DFT results

LaReH9 [No. 187] by DFT-r2SCAN -> largest atom-resolved magnetic moment 0.13 μB, magnetization 0.10 T, absolute spin polarisation at the Fermi level 27 %, energy of the lowest non-ferromagnetic order relative to the ferromagnetic state 13 meV per magnetic atom
Ce3MgAlS7 [No. 173] by DFT-r2SCAN (remark: the magnetic order is undecided) -> largest atom-resolved magnetic moment 0.99 μB, magnetization 0.13 T, energy of the lowest non-ferromagnetic order relative to the ferromagnetic state -7 meV per magnetic atom
LiNi2VO4 [No. 65] by r2SCAN+U -> largest atom-resolved magnetic moment 1.67 μB, magnetization 0.32 T, energy of the lowest non-ferromagnetic order relative to the ferromagnetic state -81 meV per magnetic atom
YbCoC2 [Amm2] by DFT-r2SCAN -> largest atom-resolved magnetic moment 0.50 μB, magnetization 0.23 T, absolute spin polarisation at the Fermi level 39 %, energy of the lowest non-ferromagnetic order relative to the ferromagnetic state 6 meV per magnetic atom
La3MnAlS7 [No. 173] by DFT-r2SCAN -> largest atom-resolved magnetic moment 4.24 μB, magnetization 0.00 T, energy of the lowest non-ferromagnetic order relative to the ferromagnetic state -95 meV per magnetic atom
Fe3AlH [Pm-3m] by DFT-r2SCAN -> largest atom-resolved magnetic moment 2.36 μB, magnetization 1.68 T, absolute spin polarisation at the Fermi level 21 %, energy of the lowest non-ferromagnetic order relative to the ferromagnetic state 115.7 meV per magnetic atom
ThCoSi [No. 129] by DFT-r2SCAN -> largest atom-resolved magnetic moment 1.03 μB, magnetization 0.25 T, absolute spin polarisation at the Fermi level 76 %, energy of the lowest non-ferromagnetic order relative to the ferromagnetic state 22.6 meV per magnetic atom
YCdGa [No. 187] by DFT-r2SCAN (remark: the magnetic order is undecided) -> largest atom-resolved magnetic moment 0.06 μB, magnetization 0.02 T, absolute spin polarisation at the Fermi level 10 %, energy of the lowest non-ferromagnetic order relative to the ferromagnetic state 1 meV per magnetic atom